Crystal, Symmetry, System, Method, Result
InGa2Al3Sb6, P3m1, "+2% biaxial strain in the (11-20) plane, other dimensions held", HSE06, "theoretical minimum direct band gap 0.508 eV; strain-induced change in total energy 9.368 meV atom⁻¹; average in-plane normal stress (+ tensile, − compressive) 2.385 GPa"
AsGe₂Hg₂P₃, #5, -, revPBE0, theoretical minimum direct band gap 1.130 eV
K₂O₄RbRe, #82, external pressure of 10 GPa, GLLB-SC, theoretical minimum direct band gap 3.853 eV
Hf₂S₆Ti, #164, ε_biax = -2% in the (0001) plane, DD-RSH-CAM, theoretical minimum direct band gap 1.616 eV